DFT (PBEsol) gives As incorporated on the Bi sublattice in Sr2Ca2SbBiO (I4mm) (substitution level 1/5) a calculated largest gap near E_F of 0.726 eV and a calculated energy gap between occupied and unoccupied states of 0.726 eV.